Calculated properties

[GFN1-xTB (tight binding)] cubic elemental silicon (Si) (space group Ia-3), -1.5% axial strain in the [110] direction: E_strain = 1.538 meV per atom, stress along the uniaxial loading direction (positive for tension) = -1.584 GPa
[hybrid DFT (HSE06)] CdHg2Te3 (space group F222) (remark: doubtful: it includes the strain energy of another functional's geometry): heat of formation = -0.07 eV/atom
[PET-OMat-S (machine-learned potential)] tetragonal Co4MgIn3 (space group P4/mmm): lowest ω_opt(Γ) (< 0 if imaginary) = 73.66 1/cm
[MACE-MPA-0 (machine-learned potential)] monoclinic ZnCdSn4O6 (space group Pm): bulk modulus B = 20 GPa
[PBEsol+DMFT] rhombohedral PdZrF6 (space group R-3): largest lasting magnetic moment of any d shell in the paramagnetic regime = 1.850 μB, max. instantaneous d moment = 1.888 μB
[vdW-DF2] tetragonal Sc3Mn2Ag (space group P4/mmm): magnetic moment per atom = 0.50 μ_B/atom
[WC] monoclinic SrCr2O5 (space group P2_1/m): maximum site-projected spin moment = 1.798 μB
[rVV10] LaFe2CoC (space group P4/mmm): electronic density of states near the Fermi level (within about 0.2 eV) = 0.915 states/eV per atom, spin polarization near the Fermi level = -62.90 %